We ran PET-MAD-S 1.6 (machine-learned potential) on PbSn₅SeS₅ (space group P1) (remark: doubtful: the cell and its end members may not have kept one structure) and found that its E_mix (ref. PbSn₅Se₆ and PbSn₅S₆, both C2/m) is -10.75 meV atom⁻¹.